Calculations on Y2Ag3 (No. 139) with DFT-r2SCAN yield a calculated E_gap of 0.00 eV.

With DFT-r2SCAN, we obtain for Mg2RuGa (No. 194) a calculated E_gap of 0.00 eV.

Calculations on Bi31RhO32Se16 (No. 99) with DFT-r2SCAN yield a calculated E_gap of 0.43 eV.

Calculations on NaAg7B24O40 (No. 1) with r²SCANh yield a calculated E_gap of 3.81 eV.